Calculations on SnTaC₂ in P3m1 (2 + 2 superlattice) with SevenNet-0 (machine-learned potential) yield an atomic volume of 15.3 Å³ per atom. With LDA, we obtain for LaYCF in R3m (1 + 1 superlattice) a mean density of states in a window of roughly ±0.4 eV centred on EF of 0.336 states/eV per atom. Calculations on ZnHgS₂ in R3m with LDA yield an atomic volume of 21.4 Å³ per atom. Calculations on Ni₃Co₃RuFe in Pmm2 (2 + 2 superlattice) with PBE yield a calculated density of 9.265 g/cm3, an average nearest-neighbor distance of 2.505 angstrom, a lattice constant a of 3.595 angstrom, a length of lattice vector b of 3.599 angstrom, a c-axis length of 14.12 angstrom and an average distance between Fe and its 12 nearest neighbours of 2.513 angstrom. With HSE03, we obtain for an atomically thin sheet of Sb₂SSeTe (two layers, parallel, Te over S) (remark: doubtful: the step to a band edge, which was taken from another method's bands, may not hold here) a calculated bandgap energy of 0.30 eV. Calculations on PdAgCo₂ in P-6m2 (4 + 4 superlattice) with PBE yield a ΔHf of 0.27 eV/atom. With PBE, we obtain for CoMnFe₂B₄ in Pm (2 + 2 superlattice) a mean density of states in a window of roughly ±0.4 eV centred on EF of 0.606 states/eV per atom, a degree of spin polarisation around EF of -42.18 % and a maximum local spin moment of 1.821 μB. With SevenNet-0 (machine-learned potential), we obtain for InTlK₂O₂Se₂ in Pmm2 (2 + 2 superlattice) a ΔHf of -0.94 eV/atom. With PBE+D3(BJ), we obtain for tungsten sulfoselenide (WSeS) in P-6m2 (4 + 4 superlattice) a CBM effective mass of 0.56 mₑ. In the lab, LiBr (Fm-3m) shows a band gap of 7.6 eV (rock salt, mostly low-temperature values). Calculations on rock-salt lithium bromide in Fm-3m with HSEsol yield a calculated bandgap energy of 5.98 eV. Calculations on NbWMo6 in Pmmm (2 + 2 superlattice) with PET-OMAD-S (machine-learned potential) yield an atomic volume of 15.6 Å³ per atom. With rev-vdW-DF2, we obtain for a sheet of GeSb2Se4 (two layers, turned 180°, Se over a deeper Se) a lattice constant a of 3.998 angstrom, an average nearest-neighbor distance of 2.787 angstrom, a thickness d from the bottommost to the topmost atom of 23.75 angstrom and a center-to-center interlayer distance of 13.26 angstrom. Calculations on an atomically thin sheet of GaInS₂ (two layers, turned 180°, S over In) with PBEsol+D3(BJ) (remark: doubtful) yield an ionization potential (IP) of 6.27 eV. Calculations on an atomically thin sheet of indium monosulfide (InS) with LDA (remark: doubtful: it includes the strain energy of another functional's geometry) yield a ΔHf of -0.56 eV/atom. Calculations on AlGaAsSb in R3m with HSE06@PBE yield a calculated bandgap energy of 1.04 eV. With r2SCAN, we obtain for a sheet of Bi2SeTe2 an ionization potential (IP) of 5.58 eV.